Within HSE06 hybrid DFT, the O-F pair (Oᵢ–Fᵢ) in diamond cubic Si [Fd3̄m] (charge 0, spin 1/2, about Cs symmetry, nucleus: Si with 4 Si at 2.33 to 2.36 Å, 5.45 Å from the atom with the most spin) (remark: this charge is never the stable one; the isotropic part lacks core polarization) is found to have a smallest-magnitude principal value of the ²⁹Si hyperfine tensor of -19.7 MHz, a middle principal silicon-29 HFC value by magnitude of -19.8 MHz and a largest-magnitude principal component of A(²⁹Si) of -22.4 MHz.